At the RPBE level, the clean NiAl(110) surface with an adsorbed Zn_6 cluster (lowest-energy isomer identified, without surface reaction) (remark: the same calculation in r2SCAN+rVV10 missed its lab check; a larger cell may hold a lower, longer shape) shows an island binding energy per atom with respect to well-separated adatoms (> 0 if bound) of 0.12 eV, an E_detach (one atom to an isolated adatom) of 0.06 eV, an E/atom above the bulk metal of -0.05 eV, a cohesive energy per atom of the adsorbed cluster, including its bonding to the surface, vs. free atoms (positive = bound) of 0.79 eV, a binding energy relative to separate adsorbed clusters of 4 and 2 atoms (positive if bound) of 0.40 eV and a binding energy relative to separate adsorbed clusters of 3 and 3 atoms (positive if bound) of 0.31 eV.
According to transition-state theory on HSE06//r²SCAN+rVV10 with r²SCAN+rVV10's prefactor, a single Ni adatom on Si(100)-(2×1), with one OH and one H on each dimer, and every OH on the same side of the row (remark: the same calculation in r2SCAN+rVV10 missed its lab check on barriers; it lies within the top layers, so is no ordinary adatom; the saddle lies beneath the surface) has a Γ_hop per path in the easiest direction at 25 °C of 2.6 s⁻¹, a Γ_hop per path in the easiest direction at 100 °C of 750 s⁻¹, a Γ_hop per path in the easiest direction at 250 °C of 470000 s⁻¹ and a Γ_hop per path in the easiest direction at 400 °C of 1.7e+07 s⁻¹.
According to r²SCAN, the (Li_Ga–Zr_Ga) defect complex in beta-Ga2O3 (charge -1, on the Ga site with 6 O at 1.94 to 2.07 Å, atom: O with 1 Ga at 1.81 Å, 1 Zr at 1.94 Å and 1 Li at 2.14 Å, 1.9 Å from the defect) has a net Bader charge on O in the ground state of -1.28 e and a change in O Bader charge relative to the perfect crystal of 0.02 e.
According to HSE06, a Si dangling bond (backed by two Si and one Ge, a centre of the Pb family) near the interface of SiO2 on Si0.5Ge0.5(001) strained to Si (0.9 Å into the Si0.5Ge0.5 from interface 1, total charge 0, reaction: Si-H + H2O → Si-OH + H2) (remark: one path at one site in one model; not checked against measurements) has a transition-state energy ETS referenced to the isolated neutral passivated dangling bond and H2O(g) of 1.64 eV and a ΔE of the final state (reference: passivated site alone at q = 0 and free H2O) of -0.19 eV.
According to r²SCAN+rVV10, antipolar ZrO2 (orthorhombic, Pbca, No. 61) with site occupancies of 6.25% Sc (cation) and 3.12% Cl (anion) (fully relaxed, single Zr30Sc2O62Cl2 SQS) (remark: not checked against measurements) has a smallest of the three pseudocubic lattice parameters of 5.056 Å, a bpc (apc ≤ bpc ≤ cpc) of 5.109 Å and a pseudocubic long-axis length of 5.286 Å.
At the PBEsol + non-self-consistent spin-orbit coupling on rescaled r²SCAN geometries level, a self-supporting film (orientation (001), thickness 2.95 nm) of NbAs (#109) (asymmetric slab of 20 atomic layers, ordered F adlayer (8.3 atoms/nm²) on the Nb-terminated top surface, 300 K, transport along the lower-conductivity in-plane <100> direction) (remark: not checked against measurements) shows a conductance per unit width in the ballistic limit of 5.65 G₀/nm, a G_ballistic/A of 0.150 ×10¹⁵ S/m², a per-area ballistic conductance ratio (G/A)/(G/A)_bulk of 3.23 and an electrical conductivity normalized to the bulk value for the same constant relaxation time of 2.28.
According to HSE06 ΔSCF, a Si atom (bonded to 3 O at 1.61 to 1.66 Å and 1 Si at 2.50 Å; 1.2 Å from the defect's centre; 2.5 Å into the amorphous SiO2 from the Si0.5Ge0.5/SiO2 interface at the channel's upper face) at an O vacancy (charge 0; 2.3 Å into the amorphous SiO2 from the Si0.5Ge0.5/SiO2 interface at the channel's upper face) in a stack of HfO2/SiO2 on Si0.5Ge0.5(001) strained to Si (remark: atoms' shifts narrowly missed their lab check; one small model of the interface; the alloy is an ordered stand-in; the frozen core made Si's shifts 12% too large in test molecules; includes this model's interface dipole) has a Si 2p binding energy shift referenced to the average in the interior of defect-free Si0.5Ge0.5 of 3.00 eV.
According to ωB97M-V/C-PCM//B3LYP-D4, Si–Si backbond rupture by OH⁻ in an aqueous medium at a Si(111) site modeled as a Si(OH)-Si corner of a Si10 cage with H termination (extra explicit waters: 3, etchant: 1 M, mechanism: associative) (remark: this method missed its lab check) has a ΔG(separated reactants → reactant complex) at 25 °C of -20.7 kJ mol⁻¹, a ΔG‡(TS1) vs. separated reactants (Si–O formation + H transfer, 25 °C) of 36.9 kJ mol⁻¹, a Gibbs free energy of the intermediate (adduct) relative to the separated reactants at 25 °C of 0.9 kJ mol⁻¹, a G_rel(TS2) for Si-Si scission and H transfer (T = 25 °C, isolated reactants = 0) of 23.7 kJ mol⁻¹ and a free energy of the product complex with respect to the isolated reactants at 25 °C of -82.7 kJ mol⁻¹.
At the r²SCAN ΔSCF on HSE06 geometries level, a Si atom (bonded to 3 N at 1.71 to 1.77 Å and 1 Se at 2.29 Å; bonded to the added Se; 2.1 Å into the amorphous Si3N4 from the interface at the metal face (0001) of Al0.25Ga0.75N) at an N dangling bond (backed by two Si and one Al) with Se in place of the N (charge +1; spin moment 1 μB; 1.4 Å into the amorphous Si3N4 from the interface at the metal face (0001) of Al0.25Ga0.75N) in a stack of Al0.25Ga0.75N capped with Si3N4 on its polar surfaces (remark: atoms' shifts narrowly missed their lab check; one small model of the interface; the mean of any spin-split line; its carriers may lie in a trap of the stack's own; the frozen core made Si's shifts 12% too large in test molecules) shows a Si 2p core-level shift relative to the same atom in the defect-free structure of -0.03 eV.
At the r²SCAN+rVV10//rev-vdW-DF2 level, the reaction Cu(hfac)(vtms)* → Cu(vtms)* + hfac* on Al-terminated θ-CuAl2(001) precovered with 13.7 H per nm² (1.83 nm² cell, hfac: hexafluoroacetylacetonate, vtms: vinyltrimethylsilane, SiC5H12) (remark: the same calculation in rev-vdW-DF2 missed its lab check on clean surfaces' barriers; the surface itself rearranges; the layer rearranges into a higher form than its reference, and a lower one may exist; may include a further rebuilding of the surface; it binds differently on the clean surface) shows a TS energy shift, covered minus clean surface, gas-referenced of 0.70 eV.
According to LAK on r²SCAN geometries, heavily Ge-doped InN (P6₃mc) at a doping level of 4.5×10²⁰ cm⁻³ (1.39% of In replaced) (neutral dopants on a regular lattice, r2SCAN cell of the dopant-free crystal, SOC off) (remark: not checked against measurements) has an EF − EC of 1.180 eV.
According to rev-vdW-DF2, AlCl2(ads) on AlCl-precovered Rh(111) with an AlCl areal density of 9.9 × 10^14 cm⁻² (1.01 nm² of surface per periodic cell) (remark: this method missed its lab check on clean surfaces; an adsorbed state may be short-lived; it binds differently on the clean surface) has a ΔΔE_ads vs. clean surface (positive = weaker binding) of 1.52 eV.